LaZn3Si [I4mm]
functional: GGA-PBEsol
energy of formation: -0.48 eV per atom

Ni2GeO4 (nickel orthogermanate) [Fd-3m]
functional: r²SCAN
energy of formation: -1.50 eV per atom

Rb2MoF8 [Pnma]
functional: r2SCAN+rVV10
energy of formation: -2.95 eV per atom

SrZnAl [C2/m]
functional: r²SCAN
energy of formation: -0.27 eV per atom

YScO2 [R-3m]
functional: GGA-PBEsol
energy of formation: -3.00 eV per atom

BaCaSn [Pnma]
functional: r²SCAN
energy of formation: -0.82 eV per atom

Mg2TeSe [I-42d]
functional: HSE06+D3
energy of formation: -1.18 eV per atom

Hg4Te3Se [P-4m2]
functional: r2SCAN+rVV10
energy of formation: -0.17 eV per atom

ZrOsSi [Pnma]
functional: r²SCAN
energy of formation: -0.91 eV per atom

La16Pd31B32C16Sb [I-42m]
functional: r²SCAN
energy of formation: -0.56 eV per atom

InSb7(PO4)8 [P1], spin-unpolarized
functional: rev-vdW-DF2
energy of formation: -1.96 eV per atom

Ga7AlBi8 [F-43m]
functional: r²SCAN
energy of formation: -0.02 eV per atom

Zn24Ga24AsO24N23 [Cm]
functional: r²SCAN
energy of formation: -1.05 eV per atom

Ti2FeIrSb2 [R3m]
functional: r²SCAN
energy of formation: -0.62 eV per atom

In31NbS32 [Cm]
functional: r²SCAN
energy of formation: -0.67 eV per atom

W2O3I4 [C2/m]
functional: r2SCAN+D4
energy of formation: -1.16 eV per atom

Ca2Cl3F [C2/c]
functional: r2SCAN+rVV10
energy of formation: -3.15 eV per atom

SrZr27Ti26C54 [P-1]
functional: r²SCAN
energy of formation: -0.86 eV per atom

Sc2Ge [Pnma]
functional: r²SCAN
energy of formation: -0.74 eV per atom

La2GaN [C2/m], spin-unpolarized
functional: r²SCAN
energy of formation: -1.03 eV per atom

Rh2Cu3 [R-3m]
functional: r²SCAN
energy of formation: 0.04 eV per atom

Y6Ni2Cu [P-62m]
functional: r2SCAN+rVV10
energy of formation: -0.15 eV per atom

Cu16Si8TeSe16S7 [Pm]
functional: r2SCANh
energy of formation: -0.43 eV per atom

Ca8HfSn15O40 [Cm]
functional: HSE06
energy of formation: -2.08 eV per atom